RbPuGeTe3 (space group P21/m)
functional: r²SCAN+rVV10
mean atoms-in-molecules (AIM) basin volume for Rb: 29.1 Å3
mean atoms-in-molecules (AIM) basin volume for Pu: 23.0 Å3
mean atoms-in-molecules (AIM) basin volume for Ge: 22.6 Å3
mean atoms-in-molecules (AIM) basin volume for Te: 47.2 Å3

Mg2Au5Ge (space group Cmmm)
functional: r²SCAN
mean atoms-in-molecules (AIM) basin volume for Mg: 5.7 Å3
mean atoms-in-molecules (AIM) basin volume for Au: 22.2 Å3
mean atoms-in-molecules (AIM) basin volume for Ge: 17.4 Å3

KPuSe4 (space group P4/nbm)
functional: r²SCAN+rVV10
mean atoms-in-molecules (AIM) basin volume for K: 21.5 Å3
mean atoms-in-molecules (AIM) basin volume for Pu: 20.6 Å3
mean atoms-in-molecules (AIM) basin volume for Se: 30.2 Å3

Zr2Au (space group I4/mmm)
functional: r²SCAN
mean atoms-in-molecules (AIM) basin volume for Zr: 17.9 Å3
mean atoms-in-molecules (AIM) basin volume for Au: 25.8 Å3

Ba2Ag7Zn (space group P-4m2)
functional: r²SCAN
mean atoms-in-molecules (AIM) basin volume for Ba: 28.1 Å3
mean atoms-in-molecules (AIM) basin volume for Ag: 24.4 Å3
mean atoms-in-molecules (AIM) basin volume for Zn: 20.1 Å3

LiH2PO4 (space group Pna21)
functional: r²SCAN
mean atoms-in-molecules (AIM) basin volume for Li: 3.1 Å3
mean atoms-in-molecules (AIM) basin volume for H: 1.4 Å3
mean atoms-in-molecules (AIM) basin volume for P: 2.9 Å3
mean atoms-in-molecules (AIM) basin volume for O: 17.9 Å3

Ta2Ru6B (space group Fm-3m)
functional: r²SCAN
mean atoms-in-molecules (AIM) basin volume for Ta: 12.8 Å3
mean atoms-in-molecules (AIM) basin volume for Ru: 15.3 Å3
mean atoms-in-molecules (AIM) basin volume for B: 5.8 Å3

SrSb2Te4 (space group Cmcm)
functional: r²SCAN+rVV10
mean atoms-in-molecules (AIM) basin volume for Sr: 21.2 Å3
mean atoms-in-molecules (AIM) basin volume for Sb: 25.1 Å3
mean atoms-in-molecules (AIM) basin volume for Te: 41.7 Å3

Pb2WF8 (space group P-1)
functional: r²SCAN+U+rVV10
mean atoms-in-molecules (AIM) basin volume for Pb: 20.8 Å3
mean atoms-in-molecules (AIM) basin volume for W: 11.1 Å3
mean atoms-in-molecules (AIM) basin volume for F: 13.0 Å3

Ca2Sc3Sb4 (space group P21/c)
functional: r²SCAN+rVV10
mean atoms-in-molecules (AIM) basin volume for Ca: 14.8 Å3
mean atoms-in-molecules (AIM) basin volume for Sc: 12.8 Å3
mean atoms-in-molecules (AIM) basin volume for Sb: 40.9 Å3

MgIr3P2 (space group C2/m)
functional: r²SCAN
mean atoms-in-molecules (AIM) basin volume for Mg: 5.9 Å3
mean atoms-in-molecules (AIM) basin volume for Ir: 18.9 Å3
mean atoms-in-molecules (AIM) basin volume for P: 14.0 Å3

CaNiIn4 (space group Pmma)
functional: r²SCAN
mean atoms-in-molecules (AIM) basin volume for Ca: 15.4 Å3
mean atoms-in-molecules (AIM) basin volume for Ni: 16.9 Å3
mean atoms-in-molecules (AIM) basin volume for In: 25.6 Å3

Rb2PdSe2 (space group Immm)
functional: r²SCAN+rVV10
mean atoms-in-molecules (AIM) basin volume for Rb: 27.4 Å3
mean atoms-in-molecules (AIM) basin volume for Pd: 22.8 Å3
mean atoms-in-molecules (AIM) basin volume for Se: 33.3 Å3

Ti2Pd4In3 (space group C2/m)
functional: r²SCAN
mean atoms-in-molecules (AIM) basin volume for Ti: 11.1 Å3
mean atoms-in-molecules (AIM) basin volume for Pd: 19.8 Å3
mean atoms-in-molecules (AIM) basin volume for In: 18.1 Å3

YPdIn (space group Pnma)
functional: r²SCAN
mean atoms-in-molecules (AIM) basin volume for Y: 16.4 Å3
mean atoms-in-molecules (AIM) basin volume for Pd: 26.0 Å3
mean atoms-in-molecules (AIM) basin volume for In: 23.3 Å3

Ba3Ni4In4 (space group I-43m)
functional: r²SCAN
mean atoms-in-molecules (AIM) basin volume for Ba: 27.6 Å3
mean atoms-in-molecules (AIM) basin volume for Ni: 17.1 Å3
mean atoms-in-molecules (AIM) basin volume for In: 28.8 Å3

scheelite-type NaLaMo2O8 (space group I-4)
functional: r²SCAN
mean atoms-in-molecules (AIM) basin volume for Na: 8.6 Å3
mean atoms-in-molecules (AIM) basin volume for La: 17.8 Å3
mean atoms-in-molecules (AIM) basin volume for Mo: 9.9 Å3
mean atoms-in-molecules (AIM) basin volume for O: 14.9 Å3

Ca2IrGa2 (space group C2/m)
functional: r²SCAN
mean atoms-in-molecules (AIM) basin volume for Ca: 15.0 Å3
mean atoms-in-molecules (AIM) basin volume for Ir: 29.5 Å3
mean atoms-in-molecules (AIM) basin volume for Ga: 25.8 Å3

RaCaGe (space group P4/nmm)
functional: r²SCAN
mean atoms-in-molecules (AIM) basin volume for Ra: 38.5 Å3
mean atoms-in-molecules (AIM) basin volume for Ca: 16.3 Å3
mean atoms-in-molecules (AIM) basin volume for Ge: 52.3 Å3

C18H16ClN3O2 (space group P-1)
functional: r²SCAN+rVV10
mean atoms-in-molecules (AIM) basin volume for C: 9.6 Å3
mean atoms-in-molecules (AIM) basin volume for H: 6.5 Å3
mean atoms-in-molecules (AIM) basin volume for O: 15.7 Å3
mean atoms-in-molecules (AIM) basin volume for N: 14.0 Å3
mean atoms-in-molecules (AIM) basin volume for Cl: 31.4 Å3

Re3Te8Cl3 (space group P21212)
functional: r²SCAN+rVV10
mean atoms-in-molecules (AIM) basin volume for Re: 16.0 Å3
mean atoms-in-molecules (AIM) basin volume for Te: 33.0 Å3
mean atoms-in-molecules (AIM) basin volume for Cl: 32.5 Å3

CsHI6 (space group P-1)
functional: r²SCAN+rVV10
mean atoms-in-molecules (AIM) basin volume for Cs: 39.8 Å3
mean atoms-in-molecules (AIM) basin volume for H: 5.3 Å3
mean atoms-in-molecules (AIM) basin volume for I: 48.3 Å3

BaY3Ru (space group Pmma)
functional: r²SCAN
mean atoms-in-molecules (AIM) basin volume for Ba: 37.4 Å3
mean atoms-in-molecules (AIM) basin volume for Y: 31.1 Å3
mean atoms-in-molecules (AIM) basin volume for Ru: 38.3 Å3

MoAl6 (space group Cmcm)
functional: r²SCAN
mean atoms-in-molecules (AIM) basin volume for Mo: 34.7 Å3
mean atoms-in-molecules (AIM) basin volume for Al: 13.6 Å3

C2H7IN6 (space group Pna21)
functional: r²SCAN+rVV10
mean atoms-in-molecules (AIM) basin volume for C: 7.5 Å3
mean atoms-in-molecules (AIM) basin volume for H: 4.7 Å3
mean atoms-in-molecules (AIM) basin volume for N: 13.5 Å3
mean atoms-in-molecules (AIM) basin volume for I: 56.9 Å3

Co(PF6)2 (space group P-1)
functional: r²SCAN+U+rVV10
mean atoms-in-molecules (AIM) basin volume for Co: 9.2 Å3
mean atoms-in-molecules (AIM) basin volume for P: 2.2 Å3
mean atoms-in-molecules (AIM) basin volume for F: 12.5 Å3

Ba2PbB6O12 (space group R-3)
functional: r²SCAN
mean atoms-in-molecules (AIM) basin volume for Ba: 25.4 Å3
mean atoms-in-molecules (AIM) basin volume for Pb: 21.8 Å3
mean atoms-in-molecules (AIM) basin volume for B: 1.7 Å3
mean atoms-in-molecules (AIM) basin volume for O: 16.6 Å3

C8HKN4O2 (space group P21/c)
functional: r²SCAN+rVV10
mean atoms-in-molecules (AIM) basin volume for K: 19.5 Å3
mean atoms-in-molecules (AIM) basin volume for C: 8.2 Å3
mean atoms-in-molecules (AIM) basin volume for O: 17.8 Å3
mean atoms-in-molecules (AIM) basin volume for N: 18.9 Å3
mean atoms-in-molecules (AIM) basin volume for H: 3.0 Å3

HfO(SO4) (space group C2/c)
functional: r²SCAN
mean atoms-in-molecules (AIM) basin volume for Hf: 10.3 Å3
mean atoms-in-molecules (AIM) basin volume for S: 3.4 Å3
mean atoms-in-molecules (AIM) basin volume for O: 16.2 Å3

Y2ScAg6 (space group C2/m)
functional: r²SCAN
mean atoms-in-molecules (AIM) basin volume for Y: 15.6 Å3
mean atoms-in-molecules (AIM) basin volume for Sc: 12.3 Å3
mean atoms-in-molecules (AIM) basin volume for Ag: 23.7 Å3

Ba3CrTa2O9 (space group C2/m)
functional: r²SCAN+U
mean atoms-in-molecules (AIM) basin volume for Ba: 21.7 Å3
mean atoms-in-molecules (AIM) basin volume for Cr: 9.8 Å3
mean atoms-in-molecules (AIM) basin volume for Ta: 9.0 Å3
mean atoms-in-molecules (AIM) basin volume for O: 13.0 Å3

La3Ir2Zn3 (space group Cmcm)
functional: r²SCAN
mean atoms-in-molecules (AIM) basin volume for La: 23.3 Å3
mean atoms-in-molecules (AIM) basin volume for Ir: 26.6 Å3
mean atoms-in-molecules (AIM) basin volume for Zn: 19.5 Å3